Simulation summary

Calculations on Ba2Gd2O5 (101) in P4mm with r2SCAN+rVV10 (remark: may be polar) yield a surface energy of 0.91 J/m².
With GGA-PBEsol, we obtain for the (201) surface of Hf5N4Te4 in P2/m (remark: perhaps lowered by a distortion) a surface energy of 0.63 J/m².
Calculations on the (331) surface of LuPd7 in Fm-3m with r2SCAN meta-GGA yield a surface energy of 1.71 J/m².
With r2SCAN+U+rVV10, we obtain for monoclinic CuO (101) in C2/c a surface energy of 1.55 J/m².
With r2SCAN meta-GGA, we obtain for ThB4O8 (021) in C2/m a surface energy of 0.65 J/m².
Calculations on the (101) surface of HfV2Ga4 in I4/mmm with r2SCAN meta-GGA yield a surface energy of 1.54 J/m².
With r2SCAN meta-GGA, we obtain for BaSiO3 (110) in Pnma a surface energy of 0.74 J/m².
Calculations on TiTa2Fe2CoAs3 (031) in Imm2 (ISPIN = 1) with r2SCAN meta-GGA (remark: may be polar) yield a surface energy of 2.20 J/m².
With r2SCAN meta-GGA, we obtain for La2Zr4Al3C3 (010) in C2/m a surface energy of 1.70 J/m².
With r2SCAN+rVV10, we obtain for SiBrCl (310) in Cmcm a surface energy of 0.07 J/m².
Calculations on the (401) surface of Ni2B in Cmce (no spin) with r2SCAN meta-GGA yield a surface energy of 2.49 J/m².
With r2SCAN meta-GGA, we obtain for antiperovskite Co3AlC (100) a surface energy of 2.05 J/m².
Calculations on SrSc6Hf7N14 (3-1-24) in R-3 with r2SCAN meta-GGA yield a surface energy of 1.38 J/m².
With r2SCAN+rVV10, we obtain for FrScO2 (001) in P4/nmm a surface energy of 0.18 J/m².
Calculations on MgBeTe2 (110) in I-42d with r2SCAN meta-GGA yield a surface energy of 0.38 J/m².
With r2SCAN meta-GGA, we obtain for spinel ZnIn2O4 (100) a surface energy of 1.10 J/m².
With r2SCAN+rVV10, we obtain for Cu2SiTeSe2 (11-2) in Cc a surface energy of 0.57 J/m².
With r2SCAN meta-GGA, we obtain for ZnBeSe2 (190) in Pmn21 a surface energy of 0.40 J/m².
Calculations on Cu3P (111) in I-43d with r2SCAN meta-GGA yield a surface energy of 1.13 J/m².
With r2SCAN meta-GGA, we obtain for Y4Zr3O12 (111) in P-1 a surface energy of 0.99 J/m².
With r2SCAN meta-GGA, we obtain for Nb5Re2Os (101) in I4/mmm a surface energy of 2.88 J/m².
Calculations on Ba4Mn3Th(PO4)8 (201) in C2/m with r2SCAN+U (remark: may be polar) yield a surface energy of 0.66 J/m².
Calculations on CsHfVO5 (011) in Pna21 with r2SCAN meta-GGA (remark: may be polar) yield a surface energy of 0.79 J/m².
With r2SCAN meta-GGA, we obtain for W2Co3Si Laves phase (11-20) a surface energy of 2.86 J/m².
With r2SCAN meta-GGA, we obtain for SrLaAlTiO6 (211) in P4bm a surface energy of 1.50 J/m².
With r2SCAN meta-GGA, we obtain for the (201) surface of PtCd in P4/mmm a surface energy of 1.31 J/m².
Calculations on ThZrBi (112) in I4/mmm with r2SCAN+rVV10 yield a surface energy of 1.35 J/m².
With r2SCAN meta-GGA, we obtain for TiPd2Zn (111) in Fm-3m a surface energy of 1.79 J/m².
With r2SCAN meta-GGA, we obtain for NaGe (130) in I41/a a surface energy of 0.41 J/m².
With r2SCAN meta-GGA, we obtain for YHfN2 (110) in P4/mmm a surface energy of 1.21 J/m².
Calculations on the (110) surface of Mg5Al2Te8 in I-4m2 with r2SCAN+rVV10 yield a surface energy of 0.50 J/m².
Calculations on LiCrTe2 (10-12) in P-3m1 with r2SCAN meta-GGA yield a surface energy of 0.39 J/m².